First-principles data

Q: What does r2SCAN meta-GGA give for Al substituting for Si at the Σ11 (113)[1-10] symmetric tilt grain boundary in fluorite CoSi2 (2.13 solute atoms per nm²)?
A: The closest Al-Co approach is 2.43 Å, the closest Al-Si approach is 2.55 Å and the change in grain boundary normal expansion with respect to the clean boundary is 0.02 Å.